Q: What does rev-vdW-DF2 give for WTe2 (space group R3m) (+1.5% biaxial strain in the (0001) plane)?
A: The strain energy is 4.793 meV atom⁻¹ and the average in-plane stress (tensile positive) is 2.104 GPa.

Q: What does r2SCAN give for Cu3GeS4 (space group I-42m) (with the lattice vectors of Ag3GeS4) (remark: doubtful)?
A: The ab-plane electron-phonon resistivity at 300 K is 121.2 μΩ·cm, the phonon-induced electrical resistivity in the c direction at 300 K is 135.3 μΩ·cm, the electron-phonon coupling constant λ is 0.604 and the mean free path le of conduction electrons at 300 K is 2.511 nm.

Task: estimate the HISS result for Sc2C (space group R-3m) (remark: doubtful).
Answer: theoretical energy gap 0.3 eV

Q: What does PET-OMAD-S (machine-learned potential) give for SrAl2Te4 (space group I422)?
A: The single-crystal elastic constant C44 is 20.15 GPa, the Voigt-Reuss-Hill Poisson ratio ν_VRH is 0.232, the isotropic aggregate VP is 3.183 km/s, the speed of sound (shear waves, polycrystal) is 1.880 km/s and the Debye temperature from elastic constants is 195.5 K.